Calculated properties

SiO<sub>2</sub> (amorphous, dried, strained and exposed Si, free OH: 1.4/nm²), Sn atom (bonded to 4 N, and to O of the surface) of intact adsorbed Sn(NMe2)4, coverage 0.69 per nm²; r2SCAN+rVV10 (remark: one small patch, and a learned potential made the glass; the surface is metastable, as it has a lower form); Sn-N bond length (min) 2.01 angstrom; maximum bond distance r<sub>max</sub>(Sn–N) 2.34 angstrom; Sn(adsorbate)-O(surface) bond distance 2.05 angstrom; height h above the top non-H atom of the adsorbate-free slab 1.3 angstrom
hydroxylated m-HfO<sub>2</sub>(-111) with terminal and bridging OH coverages of 2.3 and 2.3 nm⁻², Sn atom (in C4H13N2OSn; bonded to 2 N and O, and to 2 O of the surface) of the adsorbed product of the step O-Sn(NMe2)3* + H2O → O-Sn(NMe2)2(OH)* + HNMe2 (earlier: Sn(NMe2)4 binds at O-H and loses NMe2 as HNMe2), coverage 0.76 per nm²; r2SCAN+rVV10 (remark: the product may have lower forms); Sn-N bond length (min) 2.04 angstrom; maximum bond distance r<sub>max</sub>(Sn–N) 2.12 angstrom; length of the Sn–O bond 2.07 angstrom; closest Sn–O contact distance to the surface 1.96 angstrom; longest Sn–O bond length to the surface 2.17 angstrom; height h above the top non-H atom of the adsorbate-free slab 0.8 angstrom